[DFT-r2SCAN] intermetallic SrCu5In in #119: Cu 3d PDOS per atom integrated over occupied states = 9.8, Cu 3d-band center vs. E_F (occupied states) = -2.94 eV, In 5s PDOS per atom integrated over occupied states = 1.4, In 5s-band center vs. E_F (occupied states) = -6.30 eV, In 5p PDOS per atom integrated over occupied states = 2.9, In 5p-band center vs. E_F (occupied states) = -3.25 eV
[DFT-r2SCAN] LaCo3Ga2 in P6/mmm: Ga 4s PDOS per atom integrated over occupied states = 1.1, Ga 4s-band center vs. E_F (occupied states) = -7.18 eV, Ga 4p PDOS per atom integrated over occupied states = 2.4, Ga 4p-band center vs. E_F (occupied states) = -3.49 eV